Computed values

| Formula | Space group | Method | Spectral position of the reflectivity minimum [nm] | Minimum reflectance of the dip [%] |
|---|---|---|---|---|
| tetragonal BaAlBi₂ | #129 | r²SCAN+rVV10 | 640 | 35 |
| YMg3Pd12 | P4/mmm | r2SCAN | 660 | 52 |
| orthorhombic Y₃ZrSb₄ | #65 | r²SCAN+rVV10 | 460 | 38 |
| orthorhombic Ti₃RhC | #63 | r2SCAN | 430 | 47 |
| Mg2Sb | P4/nmm | r2SCAN | 720 | 36 |
| hexagonal LaTiSi₃ | #194 | r2SCAN | 550 | 45 |
| orthorhombic Mg₅RhCu | #63 | r2SCAN | 540 | 59 |
| tetragonal Sc₂NiPt | #123 | r2SCAN | 440 | 28 |